{"formula": "Si(100)-(2×1):Cl with Cl–Si–Si–Cl dimers", "case": "C atom (bonded to 3 H and N; one of 2 alike) of intact adsorbed 1,3-dimethylimidazol-2-ylidene, at a coverage of 0.85/nm²", "xc": "HSE06 ΔSCF on r2SCAN+rVV10 geometries", "remark": "a bond of the surface opens", "C 1s XPS binding energy referred to the vacuum level of the surface before adsorption and calibrated to a single measured peak [eV]": 291.43}
{"formula": "(101)-oriented α-cristobalite SiO2 with a single-silanol surface concentration of 4.9 × 10¹⁴ cm⁻²", "case": "C atom (in C2H5Zn; bonded to 3 H and C) of the adsorbed product of the step O-SiMe3* + ZnEt2 → O-ZnEt* + SiMe3Et (earlier: SiMe3(NMe2) binds at O-H and loses NMe2 as HNMe2), at a coverage of 0.61/nm²", "xc": "PBEsol ΔSCF on r2SCAN+rVV10 geometries", "remark": "its lab check passed, but had no case like this; the product may have lower forms", "C 1s XPS binding energy referred to the vacuum level of the surface before adsorption and calibrated to a single measured peak [eV]": 290.15}
{"formula": "amorphous Al2O3 with 7.2 OH groups/nm²", "case": "C atom (bonded to H and 2 N) of intact adsorbed imidazole, at a coverage of 0.90/nm²", "xc": "HSE06 ΔSCF on r2SCAN+rVV10 geometries", "remark": "one small patch, and a learned potential made the glass; the surface is metastable, as it has a lower form", "C 1s XPS binding energy referred to the vacuum level of the surface before adsorption and calibrated to a single measured peak [eV]": 292.63}
{"formula": "amorphous HfO2 with 6.7 OH per nm²", "case": "C atom (in CHO2; bonded to H and 2 O) of reacted HCOOH (split into CHO2 (on Hf) and H (on O)), coverage 0.84 per nm²", "xc": "r2SCAN ΔSCF on r2SCAN+rVV10 geometries", "remark": "its lab check passed, but had no case like this; one small patch, and a learned potential made the glass; other products may be lower; less sure, as electrons probably drifted into a level that the hole pulls down", "C 1s XPS binding energy referred to the vacuum level of the surface before adsorption and calibrated to a single measured peak [eV]": 292.93}
{"formula": "bare Mo(110)", "case": "C atom (in CH3Al; bonded to 3 H and Al) of reacted AlHMe2 (split into CH3Al (on Mo), H (on Mo) and CH3 (on Mo)), coverage 0.89 per nm²", "xc": "PBEsol ΔSCF on r2SCAN+rVV10 geometries", "remark": "its lab check passed, but had no case like this; other products may be lower; a charge-transfer final state, so the main line may lie higher", "carbon 1s electron binding energy below the Fermi level after calibration against a single experimental peak [eV]": 283.41}
{"formula": "bare Ru(0001) slab", "case": "C atom (bonded to 2 H and C, and to 2 Ru of the surface) of intact adsorbed (2,4-dimethylpentadienyl)(ethylcyclopentadienyl)ruthenium, at a coverage of 0.99/nm²", "xc": "RPBE ΔSCF on r2SCAN+rVV10 geometries", "remark": "its lab check passed, but had no case like this; partly dissociated, with a bond stretched by over 18%", "carbon 1s electron binding energy below the Fermi level after calibration against a single experimental peak [eV]": 284.36}
{"formula": "bare Ir(111) slab", "case": "C atom (in C14H17Ru; bonded to H, 2 C and Ru; one of 7 alike) of the adsorbed product of the step Ru(EtCp)2 → C14H17Ru* + H* (Ru(EtCp)2 dissociates at a C-H bond of an ethyl's CH3), at a coverage of 0.98/nm²", "xc": "RPBE ΔSCF on r2SCAN+rVV10 geometries", "remark": "its lab check passed, but had no case like this; the product may have lower forms; a charge-transfer final state, so the main line may lie higher", "carbon 1s electron binding energy below the Fermi level after calibration against a single experimental peak [eV]": 284.71}
{"formula": "NH2- and NH-covered beta-phase Si3N4(0001) (6.0 and 6.0 per nm², respectively)", "case": "C atom (in C7H9Ru; bonded to 2 H and 2 C) of the adsorbed product of the step N-H* + Ru(EtCp)2 → N-Ru(EtCp)* + EtCpH, at a coverage of 0.67/nm²", "xc": "HSE06 ΔSCF on r2SCAN+rVV10 geometries", "remark": "its lab check passed, but had no case like this; the product may have lower forms", "C 1s XPS binding energy referred to the vacuum level of the surface before adsorption and calibrated to a single measured peak [eV]": 289.45}
{"formula": "clean TiN(100) slab", "case": "C atom (bonded to 2 O and C) of intact adsorbed acetic acid, at a coverage of 0.86/nm²", "xc": "r2SCAN ΔSCF on r2SCAN+rVV10 geometries", "remark": "its lab check passed, but had no case like this", "carbon 1s electron binding energy below the Fermi level after calibration against a single experimental peak [eV]": 287.74}
{"formula": "gaseous (allyl)(cyclopentadienyl)palladium (PdCp(allyl))", "case": "C atom (bonded to H, 2 C and Pd; C-C 1.40 to 1.44 Å, C-Pd 2.41 Å; one of 5 alike), gas phase, single molecule", "xc": "HSE06 ΔSCF on r2SCAN+rVV10 geometries", "remark": "its lab check passed, but lacked some of these elements", "C 1s XPS binding energy on the vacuum scale with single-line experimental calibration [eV]": 289.71, "C 1s binding energy shift relative to C bonded to 4 H in gas-phase CH4 [eV]": -1.13}
{"formula": "bare Cu(111) slab", "case": "C atom (bonded to H and 2 C, and to Cu of the surface; one of 4 alike) of intact adsorbed CpH, at a coverage of 1.14/nm²", "xc": "RPBE ΔSCF on r2SCAN+rVV10 geometries", "remark": "its lab check passed, but had no case like this", "carbon 1s electron binding energy below the Fermi level after calibration against a single experimental peak [eV]": 284.04}
{"formula": "bare amorphous InGaZnO4", "case": "C atom (in C4H10Al; bonded to 2 H, C and Al; C-C 1.54 Å, C-Al 1.99 Å) of reacted AlEt3 (split into C4H10Al (on O) and C2H5 (on Ga)), coverage 0.86 per nm²", "xc": "r2SCAN ΔSCF on r2SCAN+rVV10 geometries", "remark": "its lab check passed, but had no case like this; one small patch, and a learned potential made the glass; other products may be lower", "C 1s XPS binding energy referred to the vacuum level of the surface before adsorption and calibrated to a single measured peak [eV]": 288.92}